Computed values

crystal & space group & system & theory & result \\
\hline
Mo2Ga2C & P6_3/mmc, #194 & - & r2SCAN+rVV10 & density of states N(E) averaged over approximately EF ± 0.4 eV 0.385 states/eV per atom \\
FePt2Ni5 & Cmmm, #65 & neutral Ni-site vacancy (site 3 of 3), 32-atom supercell & rev-vdW-DF2 & density of states N(E) averaged over approximately EF ± 0.4 eV 1.240 states/eV per atom; spin polarisation near the Fermi level -35.64 %; net spin magnetisation per cell 25.51 μB; highest spin magnetic moment among all atomic sites 2.909 μB \\